PBEsol on r2SCAN geometries gives ruthenium impurity atoms dissolved in scandium trialuminide (No. 221) (rich limits from the elemental reference phases or the onset of spontaneous vacancy formation, neglecting secondary compound phases) (remark: the same calculation in r2SCAN missed its lab check) an equilibrium activation energy Q for diffusion via Al vacancies in the Al-rich limit, measured from its lowest-energy site of 3.60 eV and an equilibrium activation energy for diffusion by the Al vacancy mechanism, relative to its most stable site (Sc-rich limit) of 2.97 eV.